First-principles data

PBEsol predicts that Ge3Si3N8 (R3) (+1.5% axial strain along [0001] at fixed cross-section) has a σ_uniaxial (tensile > 0) of 6.772 GPa. rev-vdW-DF2 gives PdSeS (P2_1/c) (-2% axial strain in the [001] direction) a σ_uniaxial (tensile > 0) of -1.999 GPa. PBE predicts that Al6SiGe (P-6m2) (+3% axial strain along [1-100] at fixed cross-section) has a σ_uniaxial (tensile > 0) of 2.682 GPa. WC predicts that Sn2CSi5 (Cmm2) (-1% axial strain in the [100] direction) has a σ_uniaxial (tensile > 0) of -0.907 GPa. PBE predicts that A-type Lu2O3 (P-3m1) (+1.6% uniaxial strain along [0001], other dimensions held) has a σ_uniaxial (tensile > 0) of 3.012 GPa. PBEsol gives TaSbO5 (Pm) (+3.6% axial strain along [010] at fixed cross-section) a σ_uniaxial (tensile > 0) of 18.00 GPa. PBE gives InAl5 (P2/m) (+2.4% uniaxial strain along [001], other dimensions held) a σ_uniaxial (tensile > 0) of 3.125 GPa. SevenNet-l3i5 (machine-learned potential) gives W2Rh3Co3 (Amm2) (+2% uniaxial strain along [001]) a σ_uniaxial (tensile > 0) of 3.217 GPa.